Bi2ClF5 [P21/m, no. 11] | an optimally tuned hybrid (PBE-based) | tuned percentage of short-range HF exchange 36.6 % | Wannier spread Ω of the orbital used for tuning 1.32 Å²
CuY2CsSe4 [Cmcm, no. 63] | an optimally tuned hybrid (PBE-based) | tuned percentage of short-range HF exchange 38.8 % | Wannier spread Ω of the orbital used for tuning 2.74 Å²
TiZrPb2O6 [P4mm, no. 99] | an optimally tuned hybrid (PBE-based) | tuned percentage of short-range HF exchange 20.1 % | Wannier spread Ω of the orbital used for tuning 2.02 Å²
spinel Al2CdO4 | an optimally tuned hybrid (PBE-based) | tuned percentage of short-range HF exchange 31.0 % | Wannier spread Ω of the orbital used for tuning 0.94 Å²